First-principles data

With BLYP, we obtain for CoGeNiSiV2 (space group I212121, No. 24) (remark: doubtful) an electronic DOS in a window of about ±0.4 eV centered on the Fermi energy of 0.699 states/eV per atom and a spin polarization around the Fermi energy of 61.91 %.
Calculations on magnesium substituting for aluminum in A15 AlNb3 (25% Mg substitution) with SCAN yield an electronic DOS in a window of about ±0.4 eV centered on the Fermi energy of 1.233 states/eV per atom.